Computed values

Crystal & Symmetry & Method & CIE 1976 lightness & CIELAB a* & b* (CIELAB color) & Chroma C* \\
\hline
NbCrPt2 & P4/mmm & DFT (r2SCAN) & 81 & -1 & 0.00 & 1 \\
LaCu2AlSi & P4/nmm & DFT (r2SCAN) & 74 & -1 & 1 & 2 \\
La2Ni4RhSi3 & P-4m2 & DFT (r2SCAN) & 76 & 7 & 6 & 9 \\
Ca2Cu3Ga4Al & P-4m2 & DFT (r2SCAN) & 83 & -6 & 13 & 14 \\
NbFe4Ga & F-43m & DFT (r2SCAN) & 80 & -3 & 3 & 4 \\
CaCu2ZnSi & Imm2 & DFT (r2SCAN) & 82 & -2 & -1 & 3 \\
SrMg5Au2 & Immm & DFT (r2SCAN) & 89 & 0.00 & 3 & 3 \\
Sc7C5 & C2/m & DFT (r2SCAN) & 70 & 0.00 & 0.00 & 0.00 \\
La2Pd3Al2 & Cmcm & DFT (r2SCAN) & 75 & 1 & 1 & 2 \\
Cs3Ag2Br7 & I4/mmm & r2SCAN+rVV10 & 29 & 18 & 22 & 28 \\
Sr2Pt4Sn3As & P-4m2 & DFT (r2SCAN) & 81 & 0.00 & 14 & 14 \\
SrY2Pd3 & P4/mmm & DFT (r2SCAN) & 78 & 1 & 16 & 16 \\